Simulation summary

We ran PBEsol ΔSCF on r2SCAN+rVV10 geometries on a surface Al atom (bonded to 5 O, and to O of the adsorbate; 1.9 Å below the adsorbate-free surface's top heavy atom) beside intact adsorbed EtCOOH on a-Al₂O₃ functionalized with OH at 7.2 groups/nm² (adsorbed at a surface density of 0.90 × 10¹⁴ per cm²) (remark: one small patch, and a learned potential made the glass; the surface is metastable, as it has a lower form) and found that its E_B(Al 2p3/2) − E_B(substrate Al 2p3/2) is 0.65 eV.

When a surface Al atom (bonded to 6 Ni and 4 Al, and to C of the adsorbate; level with the adsorbate-free surface's top heavy atom) beside reacted GaEt3 (split into C4H10Ga (on Al and Ni) and C2H5 (on Al and Ni)) on pristine NiAl(110) (adsorbed at a surface density of 1.08 × 10¹⁴ per cm²) is calculated with r2SCAN ΔSCF on r2SCAN+rVV10 geometries (remark: its lab check passed, but had no case like this; other products may be lower), the E_B(Al 2p3/2) − E_B(substrate Al 2p3/2) is 0.05 eV, the initial-state Al 2p3/2 chemical shift referenced to the substrate signal is 0.14 eV and the core-hole screening contribution to the Al 2p3/2 BE shift relative to the substrate signal is -0.09 eV.

We ran r2SCAN ΔSCF on r2SCAN+rVV10 geometries on a surface Al atom (bonded to 3 N, and to Cl of the adsorbate; 1.7 Å below the adsorbate-free surface's top heavy atom) beside reacted AlCl3 (split into AlCl2 (on Al and F) and Cl (on Al)) on AlN(0001) slab with three F adatoms per four first-layer Al atoms (adsorbed at a surface density of 1.00 × 10¹⁴ per cm²) (remark: its lab check passed, but had no case like this; the slab has an unscreened polarization field; the slab's own field lowers the top's lines by roughly 0.55 eV against the substrate's; other products may be lower) and found that its E_B(Al 2p3/2) − E_B(substrate Al 2p3/2) is -0.13 eV and its initial-state Al 2p3/2 chemical shift referenced to the substrate signal is -0.27 eV.

We ran r2SCAN ΔSCF on r2SCAN+rVV10 geometries on a surface Al atom (bonded to 6 Ru and 2 Al, and to O of the adsorbate; level with the adsorbate-free surface's top heavy atom) beside reacted MoO2Cl2 (split into Cl2MoO (on Al and Ru) and O (on Al and Ru)) on bare RuAl(110) (coverage 1.00 per nm²) (remark: its lab check passed, but had no case like this; other products may be lower) and found that its E_B(Al 2p3/2) − E_B(substrate Al 2p3/2) is 0.45 eV, its initial-state Al 2p3/2 chemical shift referenced to the substrate signal is 0.43 eV and its core-hole screening contribution to the Al 2p3/2 BE shift relative to the substrate signal is 0.02 eV.